Crystal  System  Theory  Remark  Result
a-Al₂O₃ (7.2 OH/nm²)  I atom (in a molecule with no bond to the surface; accepting 2 H bonds from O) of intact adsorbed SiH2I2, coverage 0.90 per nm²  HSE06 ΔSCF on r²SCAN+rVV10 geometries  not checked against measurements; one small patch, and a learned potential made the glass; the surface is metastable, as it has a lower form; partly dissociated, with a bond stretched by over 18%; a bond of the surface opens  I 3d5/2 core-electron binding energy shift (ΔCEBE) relative to I bound to Si in an isolated SiH₂I₂ molecule -2.98 eV
Si(100)-(2×1), with one Cl on each dimer atom  I atom (bonded to Si of the surface) of reacted SiH2I2 (split into ClH2ISi (with Cl from the slab, with no bond to the surface) and I (on Si)), coverage 0.85 per nm²  PBEsol ΔSCF on r²SCAN+rVV10 geometries  not checked against measurements; other products may be lower  I 3d5/2 core-electron binding energy shift (ΔCEBE) relative to I bound to Si in an isolated SiH₂I₂ molecule -1.70 eV
low-cristobalite SiO₂ (101) facet terminated by single silanols at 4.9/nm²  I atom (in HHfI2O; bonded to Hf; one of 2 alike) of the adsorbed product of the step O-HfI3* + H2O → O-HfI2(OH)* + HI (earlier: HfI4 binds at O-H and loses I as HI), coverage 0.61 per nm²  HSE06 ΔSCF on r²SCAN+rVV10 geometries  not checked against measurements; the product may have lower forms  I 3d5/2 core-electron binding energy shift (ΔCEBE) relative to I bound to Hf in an isolated HfI₄ molecule -0.97 eV
Ru(0001)-(2×2) with 0.25 ML of O in hcp sites  I atom (in ISi; bonded to Si) of reacted SiI4 (split into ISi (on O and Ru) and 3 × I (on Ru)), coverage 0.99 per nm²  RPBE ΔSCF on r²SCAN+rVV10 geometries  not checked against measurements; other products may be lower  I 3d5/2 core-level shift (CLS) from I bound to Si in gas-phase SiI₄ after conversion to the vacuum scale by adding the adsorbate-free surface's work function -1.86 eV
monoclinic HfO₂(1̄11) hydroxylated to 2.3 bridged and 2.3 terminal OH groups/nm²  I atom (in HfI3; bonded to Hf, and to Hf of the surface; one of 2 alike) of reacted HfI4 (split into HfI3 (on Hf and O) and I (on Hf)), coverage 0.76 per nm²  HSE06 ΔSCF on r²SCAN+rVV10 geometries  not checked against measurements; other products may be lower  I 3d5/2 core-electron binding energy shift (ΔCEBE) relative to I bound to Hf in an isolated HfI₄ molecule -1.85 eV
clean RuAl(110) surface  I atom (bonded to Hf, and to 2 Ru of the surface; one of 2 alike) of intact adsorbed HfI4, coverage 1.00 per nm²  RPBE ΔSCF on r²SCAN+rVV10 geometries  not checked against measurements; partly dissociated, with a bond stretched by over 18%  I 3d5/2 core-level shift (CLS) from I bound to Hf in gas-phase HfI₄ after conversion to the vacuum scale by adding the adsorbate-free surface's work function -1.72 eV